First-principles data

| formula | symmetry | system | method | remark | result |
|---|---|---|---|---|---|
| UOsB4 | Cmmm | - | r²SCAN | - | density of states within about 0.4 eV of the Fermi level 0.764 states/eV per atom |
| CrCu₂SiSe₄ | Pmn2₁ | +1.2% biaxial strain in the (100) plane | GGA-PBEsol | - | density of states within about 0.4 eV of the Fermi level 0.394 states/eV per atom; spin polarisation near the Fermi level 97.90 %; largest spin moment on one atom 3.334 μB; energy relative to the unstrained cell 1.629 meV/atom; mean in-plane stress, positive in tension 1.110 GPa |
| Co₂₁Mn₂B₆ | Fm-3m | - | r²SCAN | - | density of states within about 0.4 eV of the Fermi level 0.925 states/eV per atom; spin polarisation near the Fermi level -54.40 %; largest spin moment on one atom 3.546 μB |
| cubic ScB₁₂ | - | at 3 GPa | r²SCAN | - | density of states within about 0.4 eV of the Fermi level 0.076 states/eV per atom |
| Co₂TiGe | P4/mmm | - | r²SCAN | doubtful: a missing or small moment may come from starting with too little spin, or none | density of states within about 0.4 eV of the Fermi level 0.821 states/eV per atom; energy relative to the Fm-3m order 322.8 meV/atom |
| Pt₃Ti₂S₃Se₇ | P3m1 | +3.6% shear strain between [11-20] and [1-100] | HSE06+D3(BJ) | - | density of states within about 0.4 eV of the Fermi level 0.106 states/eV per atom |
| ordered Ge₀.₅Si₄.₅C | P3m1 | on the lattice of SnSi9C2 | rev-vdW-DF2 | - | density of states within about 0.4 eV of the Fermi level 0.130 states/eV per atom |
| PtCo₂PdGe₂ | Amm2 | at 4.5 GPa | HSE | - | density of states within about 0.4 eV of the Fermi level 0.270 states/eV per atom; largest spin moment on one atom 1.766 μB |